With GGA-PBEsol, we obtain for monoclinic Sc3InGa2N6 [C2/m] a calculated density of 6.054 g/cm3, a mean NN distance of 2.168 Å, a unit cell dimension a of 5.470 Å, a length of lattice vector b of 9.478 Å, a unit-cell edge length c of 5.327 Å and a lattice angle β of the conventional cell of 110.0 °.
Calculations on tetragonal LaYAl2O6 [P4/mmm] with GGA-PBEsol yield a calculated density of 6.091 g/cm3, a mean NN distance of 2.011 Å, an average distance between La and its 12 nearest neighbours of 2.648 Å and an average distance between Y and its 12 nearest neighbours of 2.614 Å.
Calculations on monoclinic Tl3AsSe2S [Cm] with r²SCAN yield a calculated density of 7.092 g/cm3, a mean NN distance of 2.647 Å, a unit cell dimension a of 7.544 Å, a length of lattice vector b of 9.886 Å, a unit-cell edge length c of 6.243 Å and a lattice angle β of the conventional cell of 118.0 °.
Calculations on cubic Zn4SnSiO8 [F-43m] with r²SCAN yield a calculated density of 5.986 g/cm3, a mean NN distance of 1.876 Å, a unit cell dimension a of 8.411 Å and an average distance between Zn and its 6 nearest neighbours of 2.111 Å.